DFT results

r²SCAN+rVV10 gives SrY3Se4 in Cmmm, orthorhombic a principal EFG component Vzz at the Sr site of 0.54 ×10²¹ V/m², a (Vxx − Vyy)/Vzz at the Sr site of 0.52, a magnitude of CQ(Sr) of 3.99 MHz and a position of the highest-frequency peak in the strontium NQR spectrum of 0.650 MHz.